Calculated properties

According to DFT-PBEsol, CoCuTi2 in #123 has a magnetic moment per atom of 0.11 μB per atom.
At the hybrid DFT (HSE06) level, AuInNiPd in #47 (remark: doubtful) shows a mean carrier speed at the Fermi energy of 7.075 10⁵ m/s.
According to DFT-PBEsol, Cs2CuKRb2Sb2 in #166 (+1% isotropic strain within the (10-10) plane) (remark: doubtful) has a hole effective mass (harmonic mean over directions) of 1.366 m₀.
According to DFT (r2SCAN), CaGa4O7 in #15 (uniaxially strained by +1.5% along [010]) has a maximum first-shell bond length around gallium of 1.888 Å and an average strain perpendicular to the loading direction of -0.510 %.
According to DFT-PBEsol, an atomically thin sheet of S2Sb2Se (+1.5% in-plane biaxial strain) has an ionisation energy of 5.23 eV.
According to DFT-PBEsol, Al3VO7 in R3m has a formation enthalpy of -2.85 eV per atom.
At the DD-r2SCANH level, F6Li2Te in #163 shows a computed electronic band gap of 6.85 eV.
According to v2-sregTM, Ca2GaPt2Sn3 in #8 (under 0.5 GPa) has an average DOS within approximately ±0.2 eV of the Fermi level of 0.316 states/eV per atom.
According to MACE-MPA-0+D3(BJ) (machine-learned potential), AsClSe in #11 has a modulus of rigidity (Hill average) of 8.44 GPa, an E_Hill of 22.27 GPa and a Poisson's ratio ν_H in the Hill approximation of 0.319.
According to SevenNet-0 (machine-learned potential), RbNa2Au3BiP in R3m (remark: doubtful: it relaxed to a cell whose proportions differ from the given one's by over 8%) has a bulk modulus K of 19 GPa.
At the AM05 level, Ba3O7Sc2 in #139 (remark: doubtful: the average over energy may be far from the value at the Fermi level itself, and can even change the other way) shows an average DOS within approximately ±0.4 eV of the Fermi level of 0.951 states/eV per atom.
At the DFT (r2SCAN) level, NbTa2Pt2Al4 in C222 (at 4 GPa) shows an average DOS within approximately ±0.2 eV of the Fermi level of 0.762 states/eV per atom.
At the DFT-PBEsol level, AgSbSe2Zn in #11 shows a formation enthalpy of -0.01 eV per atom.
According to hybrid DFT (HSE06), LuCuO2 in R-3m has a CBM effective mass of 0.66 m₀.
According to DFT (r2SCAN), SrGeP2O8 in C2/m has a length of lattice vector a of 7.852 Å, a b of 5.089 Å, a unit-cell parameter c of 7.353 Å, a theoretical density of 3.970 g/cc, a mean nearest-neighbour distance of 1.642 Å and a conventional-cell β of 94.32 degrees.
At the r2SCAN-L level, Pb2I3Br in P-3m1 shows an atomic volume of 36.5 Å³/atom.
At the BEEF-vdW level, rutile titania in #136 shows a computed E_g^dir of 1.869 eV. When TiO2 (P42/mnm) is measured, the smallest direct gap is 3.2 eV (rutile).
According to DFT-PBEsol, CoFe3Ni4Pt4 in #25 ([001]–[100] shear strain: +3.6%) has a magnetic moment per atom of 1.21 μB per atom.
According to DFT-PBEsol, AsMnOSc in #129 (UUDD spin arrangement) has an atomic volume of 13.9 Å³/atom.
According to DFT (r2SCAN), NbSi in #216 has an atomic volume of 23.8 Å³/atom.
At the DFT-PBEsol level, FeGaO8Ta2 in #8 (remark: doubtful) shows a CBM effective mass of 5.72 m₀.
According to DFT (r2SCAN), Al2As3Ga5Sb4 in #160 has an atomic volume of 26.3 Å³/atom.
According to DFT-PBEsol, Co4Mn3Pb in #123 (using the Mn3Co4Ge cell parameters) has a magnetic moment per atom of 1.62 μB per atom.
At the hybrid DFT (HSE06) level, CoRh in #62 shows an atomic volume of 13.3 Å³/atom.
According to HSE06+D3(BJ), HfTaSnSe6 in Cm (at 4.5 GPa) has a computed electronic band gap of 0.00 eV.
At the HSE12s level, titanium(IV) sulfide in #186 shows a CBM effective mass of 0.69 m₀. Experiment gives TiS2 (C6 (CdI2 type), P-3m1) an electron mass of 1.5 m_e (9e+20 carriers per cm³, 298 K, n-type, slightly Ti-rich).
At the DFT (LDA) level, HfSSe in #186 (uniaxially strained by +1.5% along [1-100]) shows a computed E_g^dir of 1.241 eV.
At the DFT-PBEsol level, Pd5Zr3 in #123 shows an atomic volume of 17.1 Å³/atom.
At the DFT (LDA) level, Ir7Pb in #225 (remark: doubtful) shows an average DOS within approximately ±0.2 eV of the Fermi level of 0.820 states/eV per atom.
At the MVS level, BiCu3Se4 in #121 shows an average DOS within approximately ±0.2 eV of the Fermi level of 0.571 states/eV per atom.
According to N12, Cu2GeO4 in #15 (-1.5% isotropic strain within the (110) plane) has a magnetic moment per atom of 0.00 μB per atom.
According to evGW0@r2SCAN, BiCl6InRb2 in #225 has a computed E_g^dir of 2.526 eV and a median of the optical transition energies of 6.560 eV.